First-principles data

Formula & Space group & Case & Theory & Remark & Activation energy of diffusion at a fixed vacancy concentration [eV] \\
\hline
dimolybdenum carbide & Pbcn, No. 60 & niobium diffusing by the vacancy mechanism, Mo-site substitution plus Mo vacancy, a < c < b cell convention & r²SCAN & this method missed its lab check & 2.53 \\
Ti2CN & I41/amd & Y migration by the vacancy mechanism, an ordered alloy, on Ti's site, paired with a vacancy of Ti & r²SCAN & this method missed its lab check & 4.23 \\
Al$_3$Ni$_2$ & P$\bar{3}$m1, No. 164 & cadmium diffusing by the vacancy mechanism, from substitutional Cd on the Ni sublattice plus an Ni vacancy, the most stable pair having Cd on an Al site & r²SCAN & this method missed its lab check; an upper bound & 2.25 \\
RuAl & Pm-3m & V migration by the vacancy mechanism, starting from V on Ru's site and a vacancy of Ru, whose lowest pair has V moved to Al's site & r²SCAN & this method missed its lab check; an upper bound & 1.47 \\
IrO2 & P42/mnm & Co migration by the vacancy mechanism, on Ir's site, paired with a vacancy of Ir & PBEsol on r²SCAN geometries & the same calculation in r2SCAN missed its lab check; a lower path may be missing & 4.18 \\
molybdenum mononitride & Pnma, No. 62 & gallium diffusing by the vacancy mechanism, on the Mo site, paired with a V_Mo, axes b < c < a & r²SCAN & this method missed its lab check; the perfect host can distort, which makes this less sure; a structure wasn't relaxed in its final electronic state & 2.39 \\
iridium monosilicide & Pnma, No. 62 & gallium diffusing by the vacancy mechanism, substitutional on the Si site, paired with a Si vacancy, b < a < c setting & r²SCAN & this method missed its lab check & 1.02 \\
vanadium nitride & P$\bar{6}$m2, No. 187 & cadmium diffusing by the vacancy mechanism, substituting for V, as a complex with a vacant V site & optB86b-vdW on r²SCAN geometries & the same calculation in r2SCAN missed its lab check; a structure wasn't relaxed in its final electronic state & 2.06 \\
niobium nitride & P$\bar{6}$m2, No. 187 & titanium diffusing by the vacancy mechanism, substituting for Nb, as a complex with a vacant Nb site & r²SCAN & this method missed its lab check & 2.75 \\
Ni3Si & Pm-3m & Sc migration by the vacancy mechanism, starting from Sc on Ni's site and a vacancy of Ni, whose lowest pair has Sc moved to Si's site & RPBE on r²SCAN geometries & the same calculation in r2SCAN missed its lab check; an upper bound & 0.63 \\
niobium carbide & Fm$\bar{3}$m, No. 225 & cadmium diffusing by the vacancy mechanism, substituting for C, as a complex with a vacant C site & RPBE on r²SCAN geometries & the same calculation in r2SCAN missed its lab check; the ideal crystal is unstable in this method & 2.77 \\
IrAl & Pm-3m & Re migration by the vacancy mechanism, on Al's site, paired with a vacancy of Al & RPBE on r²SCAN geometries & the same calculation in r2SCAN missed its lab check; an upper bound & 2.41 \\
molybdenum monocarbide & P$\bar{6}$m2, No. 187 & titanium diffusing by the vacancy mechanism, substituting for Mo, as a complex with a vacant Mo site & optB86b-vdW on r²SCAN geometries & the same calculation in r2SCAN missed its lab check & 2.78 \\
Pd2Si & P-62m & Zn migration by the vacancy mechanism, on Pd's site, paired with a vacancy of Pd & RPBE on r²SCAN geometries & the same calculation in r2SCAN missed its lab check & 0.92 \\
trimolybdenum silicide & Pm$\bar{3}$n, No. 223 & yttrium diffusing by the vacancy mechanism, substituting for Mo, as a complex with a vacant Mo site & RPBE on r²SCAN geometries & the same calculation in r2SCAN missed its lab check & 2.47 \\
titanium diboride & P6/mmm, No. 191 & zinc diffusing by the vacancy mechanism, substituting for Ti, as a complex with a vacant Ti site & optB86b-vdW on r²SCAN geometries & the same calculation in r2SCAN missed its lab check; may not be converged with the cell's size; an upper bound & 5.09 \\